Computed values

Crystal & Case & Theory & Remark & Result \\
\hline
antipolar orthorhombic Pbca ZrO2 with an yttrium cation fraction of 18.8% and a compensating oxygen-vacancy concentration of 4.69% of O sites & 0 GPa, Zr26Y6O61 quasirandom supercell, single configuration & r2SCAN+rVV10 & the antipolar phase is strongly distorted; a more distorted form of the stress-free antipolar phase is lower & volume per cation site 34.57 Å³ \\
Sc- and Ta-codoped o-HfO2 (Pca2₁), Sc at 3.12% and Ta at 3.12% of the cation sublattice & stress-free, single Hf30ScTaO64 special quasirandom structure, lowest-barrier path found without constraints for polarization reversal in 32 formula units & r2SCAN+rVV10 & - & volume per cation site (at the transition state) 32.76 Å³; computed band gap (at the transition state) 4.31 eV \\
Pbcn HfO2 doped with V on 12.5% of cation sites, charge-compensated by vacancies on 3.12% of cation sites & 0 GPa, Hf27V4O64 quasirandom supercell, single configuration & r2SCAN+rVV10 & - & volume per cation site 35.40 Å³ \\
rock-salt AlN co-doped with 4.17 at.% Mg and 4.17 at.% Zr (cation basis) & 0 GPa, Al44Mg2Zr2N48 quasirandom supercell, single configuration & r2SCAN+rVV10 & - & volume per cation site 16.99 Å³ \\